{"compound": "ZrSSe-on-ZrSe₂ bilayer, with the ZrSSe layer ordered Se-Zr-S upward, going from AbC AcB to AbC BaC stacking by sliding", "system": "sites lettered from the bottom, anions in capitals, strained to a common lattice", "method": "rev-vdW-DF2", "remark": "not checked against measurements", "in-plane lattice constant [Å]": 3.740, "shift in the vacuum electrostatic potential step, Δ(V_above − V_below) [mV]": -185.5, "switchable 2D polarization (half the absolute change in out-of-plane dipole moment per unit area) [pC/m]": 0.821}
{"compound": "4L GaSe (AbbA/BccB/CbbC/BccB)", "system": "sites lettered from the bottom, anions in capitals", "method": "optB86b-vdW", "remark": "not checked against measurements", "lattice constant a (taken from the isolated layer and kept fixed) [Å]": 3.773, "electrostatic potential jump from the vacuum below to the vacuum above [mV]": -23.9, "2D polarization P_z (+z upward, normal to the layers) [pC/m]": -0.212}
{"compound": "bilayer of H-WSeTe (Se-W-Te from the bottom) on H-WSeTe (Te-W-Se from the bottom) sliding from AbA BcB to AbA CaC stacking", "system": "sites lettered from the bottom, anions in capitals", "method": "rev-vdW-DF2", "remark": "not checked against measurements", "lattice constant a (taken from the isolated layer and kept fixed) [Å]": 3.414, "shift in the vacuum electrostatic potential step, Δ(V_above − V_below) [mV]": 144.6, "switchable 2D polarization (half the absolute change in out-of-plane dipole moment per unit area) [pC/m]": 0.640, "second-order 2D elastic constant C11 of a single sheet [N/m]": 108.9, "second-order 2D elastic constant C12 of a single sheet [N/m]": 17.8}
{"compound": "an α-In2Se3-type monolayer of AlInS3 (S-Al-S-In-S from the bottom)", "system": "relaxed from a polar start, fourfold metal below and sixfold above", "method": "r2SCAN", "remark": "not checked against measurements; another form is lower than the polar one", "in-plane lattice constant [Å]": 3.754, "vertical distance between the topmost and bottommost atoms [Å]": 6.02, "height of the central anion layer above the metals' mean position [Å]": 0.237, "2D polarization P_z (+z upward, normal to the layers) [pC/m]": -17.36, "electrostatic potential difference (top vacuum minus bottom vacuum) [V]": -1.960}
{"compound": "a bilayer of GaSe-type GaInS2 (S-In-Ga-S from the bottom) on SnSe2 sliding from AbC AccA to AbC BaaB stacking", "system": "sites lettered from the bottom, anions in capitals, strained to a common lattice", "method": "optB86b-vdW", "remark": "not checked against measurements", "in-plane lattice constant [Å]": 3.774, "shift in the vacuum electrostatic potential step, Δ(V_above − V_below) [mV]": -37.2, "switchable 2D polarization (half the absolute change in out-of-plane dipole moment per unit area) [pC/m]": 0.165}
{"compound": "antiparallel heterobilayer of MgCl₂ on HfS₂ undergoing interlayer sliding from AbC AcB to AbC BaC", "system": "sites lettered from the bottom, anions in capitals, strained to a common lattice", "method": "optB86b-vdW", "remark": "not checked against measurements", "in-plane lattice constant [Å]": 3.617, "shift in the vacuum electrostatic potential step, Δ(V_above − V_below) [mV]": -15.9, "switchable 2D polarization (half the absolute change in out-of-plane dipole moment per unit area) [pC/m]": 0.070, "maximum interlayer shear stress for sliding out of AbC AcB stacking [MPa]": 280}
{"compound": "3-layer stack of α-In2Se3-type In2S3 (fourfold side down) in AbBcA BaAcB AbBcA stacking", "system": "sites lettered from the bottom, anions in capitals", "method": "r2SCAN+rVV10", "lattice constant a (taken from the isolated layer and kept fixed) [Å]": 3.868}
{"compound": "bilayer of ZrSSe (Se-Zr-S from the bottom) on GaSe sliding from AbbA BaC to AbbA CbA stacking", "system": "sites lettered from the bottom, anions in capitals, strained to a common lattice", "method": "LDA", "remark": "not checked against measurements", "in-plane lattice constant [Å]": 3.683, "shift in the vacuum electrostatic potential step, Δ(V_above − V_below) [mV]": -91.7, "switchable 2D polarization (half the absolute change in out-of-plane dipole moment per unit area) [pC/m]": 0.406, "energy barrier for interlayer sliding away from AbbA CbA stacking [meV per unit cell]": 31.79, "sliding barrier per area (out of AbbA CbA stacking) [meV/Å²]": 2.706, "ΔE_slide out of AbbA BaC stacking [meV per unit cell]": 5.39}
{"compound": "single CuInP₂S₆-type layer of CuScP₂Se₆", "system": "relaxed from a polar start, dipole pointing up", "method": "r2SCAN", "remark": "not checked against measurements; another form is lower than the polar one", "in-plane lattice constant [Å]": 6.442, "vertical distance between the topmost and bottommost atoms [Å]": 3.52, "2D polarization P_z (+z upward, normal to the layers) [pC/m]": 4.52, "electrostatic potential difference (top vacuum minus bottom vacuum) [V]": 0.510}
{"compound": "SnSSe-on-PtSe₂ bilayer, with the SnSSe layer ordered Se-Sn-S upward, going from AbC AcB to AbC BaC stacking by sliding", "system": "sites lettered from the bottom, anions in capitals, strained to a common lattice", "method": "rev-vdW-DF2", "remark": "not checked against measurements", "in-plane lattice constant [Å]": 3.734, "shift in the vacuum electrostatic potential step, Δ(V_above − V_below) [mV]": -216.9, "switchable 2D polarization (half the absolute change in out-of-plane dipole moment per unit area) [pC/m]": 0.960}
{"compound": "HfSSe-on-HfSe₂ bilayer, with the HfSSe layer ordered Se-Hf-S upward, going from AbC AcB to AbC BaC stacking by sliding", "system": "sites lettered from the bottom, anions in capitals, strained to a common lattice", "method": "rev-vdW-DF2", "remark": "not checked against measurements", "in-plane lattice constant [Å]": 3.703, "shift in the vacuum electrostatic potential step, Δ(V_above − V_below) [mV]": -166.6, "switchable 2D polarization (half the absolute change in out-of-plane dipole moment per unit area) [pC/m]": 0.738}
{"compound": "bilayer of α-In2Se3-type Al2Te3 (fourfold side down) sliding from AbBcA BcCaB to AbBcA CaAbC stacking", "system": "sites lettered from the bottom, anions in capitals", "method": "r2SCAN+rVV10", "lattice constant a (taken from the isolated layer and kept fixed) [Å]": 4.085}
{"compound": "6-layer WSe₂ stack with AbA CaC AbA BcB AbA BcB stacking", "system": "sites lettered from the bottom, anions in capitals", "method": "rev-vdW-DF2", "remark": "not checked against measurements", "lattice constant a (taken from the isolated layer and kept fixed) [Å]": 3.299, "electrostatic potential jump from the vacuum below to the vacuum above [mV]": -53.3, "2D polarization P_z (+z upward, normal to the layers) [pC/m]": -0.472}
{"compound": "a bilayer of MoSSe (S-Mo-Se from the bottom) on MoSSe (Se-Mo-S from the bottom) sliding from AbA BcB to AbA CaC stacking", "system": "at -4% biaxial strain, sites lettered from the bottom, anions in capitals", "method": "r2SCAN+rVV10", "remark": "not checked against measurements", "strained lattice constant a (fixed at the isolated layer's value at this strain) [Å]": 3.106, "absolute vacuum-level offset across a lone MoSSe layer on this lattice [V]": 0.776, "shift in the vacuum electrostatic potential step, Δ(V_above − V_below) [mV]": 108.9, "switchable 2D polarization (half the absolute change in out-of-plane dipole moment per unit area) [pC/m]": 0.482, "E_b [meV/Å²]": 22.61, "barrier height along the sliding path [meV per unit cell]": 13.54}
{"compound": "3-layer stack of α-In2Se3 (fourfold side down) in AbBcA CaAbC BcCaB stacking", "system": "sites lettered from the bottom, anions in capitals", "method": "LDA", "remark": "not checked against measurements", "lattice constant a (taken from the isolated layer and kept fixed) [Å]": 3.982}
{"compound": "an α-In2Se3-type monolayer of Ga2O3", "system": "relaxed from a polar start, fourfold metal below and sixfold above", "method": "r2SCAN", "remark": "not checked against measurements", "in-plane lattice constant [Å]": 3.045, "vertical distance between the topmost and bottommost atoms [Å]": 4.47, "height of the central anion layer above the metals' mean position [Å]": 0.243, "2D polarization P_z (+z upward, normal to the layers) [pC/m]": -25.12, "electrostatic potential difference (top vacuum minus bottom vacuum) [V]": -2.837}
{"compound": "bilayer of WSiGeN4 (N-Si-N-W-N-Ge-N from the bottom) on WSiGeN4 (N-Ge-N-W-N-Si-N from the bottom) sliding from AbBcBbA BcCaCcB to AbBcBbA CaAbAaC stacking", "system": "sites lettered from the bottom, anions in capitals", "method": "r2SCAN+rVV10", "remark": "not checked against measurements", "lattice constant a (taken from the isolated layer and kept fixed) [Å]": 2.945, "absolute vacuum-level offset across a lone WSiGeN₄ layer on this lattice [V]": 0.501, "shift in the vacuum electrostatic potential step, Δ(V_above − V_below) [mV]": -315.2, "switchable 2D polarization (half the absolute change in out-of-plane dipole moment per unit area) [pC/m]": 1.395, "E_b [meV/Å²]": 27.40, "barrier height along the sliding path [meV per unit cell]": 14.50}
{"compound": "a bilayer of GaSe-type Ga2SeTe (Se-Ga-Ga-Te from the bottom) on ZrSe2 sliding from AbC AbbA to AbC BccB stacking", "system": "sites lettered from the bottom, anions in capitals, strained to a common lattice", "method": "LDA", "remark": "not checked against measurements", "in-plane lattice constant [Å]": 3.789}
{"compound": "antiparallel heterobilayer of MgCl₂ on PtS₂ undergoing interlayer sliding from AbC AcB to AbC BaC", "system": "sites lettered from the bottom, anions in capitals, strained to a common lattice", "method": "optB86b-vdW", "remark": "not checked against measurements", "in-plane lattice constant [Å]": 3.570, "shift in the vacuum electrostatic potential step, Δ(V_above − V_below) [mV]": -52.6, "switchable 2D polarization (half the absolute change in out-of-plane dipole moment per unit area) [pC/m]": 0.233, "maximum interlayer shear stress for sliding out of AbC AcB stacking [MPa]": 293}
{"compound": "Ga₂S₂Se monolayer, α-In₂Se₃ structure, sulfur-gallium-sulfur-gallium-selenium from the bottom", "system": "relaxed from a polar start, fourfold metal below and sixfold above", "method": "LDA", "remark": "not checked against measurements", "in-plane lattice constant [Å]": 3.620, "vertical distance between the topmost and bottommost atoms [Å]": 5.96, "height of the central anion layer above the metals' mean position [Å]": 0.351, "2D polarization P_z (+z upward, normal to the layers) [pC/m]": -10.80, "electrostatic potential difference (top vacuum minus bottom vacuum) [V]": -1.220}
{"compound": "bilayer of GaSe-type Ga2SSe (Se-Ga-Ga-S from the bottom) on GaSe-type Ga2SSe (S-Ga-Ga-Se from the bottom) sliding from AbbA BaaB to AbbA CbbC stacking", "system": "sites lettered from the bottom, anions in capitals", "method": "LDA", "remark": "not checked against measurements", "lattice constant a (taken from the isolated layer and kept fixed) [Å]": 3.620, "sliding barrier out of AbbA BaaB stacking [meV per unit cell]": 15.40, "sliding barrier per area (out of AbbA BaaB stacking) [meV/Å²]": 1.357, "barrier to interlayer sliding starting from AbbA CbbC stacking [meV per unit cell]": 8.85, "peak interlayer shear stress (out of AbbA BaaB stacking) [MPa]": 290}
{"compound": "Al₂Se₂Te monolayer, α-In₂Se₃ structure, selenium-aluminum-selenium-aluminum-tellurium from the bottom", "system": "relaxed from a polar start, fourfold metal below and sixfold above", "method": "PBEsol", "remark": "not checked against measurements", "in-plane lattice constant [Å]": 3.861, "vertical distance between the topmost and bottommost atoms [Å]": 6.37, "height of the central anion layer above the metals' mean position [Å]": 0.405, "2D polarization P_z (+z upward, normal to the layers) [pC/m]": -12.62, "electrostatic potential difference (top vacuum minus bottom vacuum) [V]": -1.425}